Calculated properties

- reaction Ir(EtCp)(cod)* → Ir(cyclo[C(CHCH3)CHCHCHCH])(cod)* + H* on Ir(111) precovered with 3.7 NH per nm², 1.61 nm² cell, cod: 1,5-cyclooctadiene: harmonic transition-state theory on RPBE//rev-vdW-DF2 (remark: the search may have missed a lower arrangement of the layer; may be too fast, as any rise to the separated fragments isn't counted; the reactant is unbound in this method, so this means little) log10(k<sub>f</sub>/s⁻¹) at 200 °C -1.3, log10(k<sub>f</sub>/s⁻¹) at 300 °C 1.2, log10(k<sub>f</sub>/s⁻¹) at 400 °C 3.0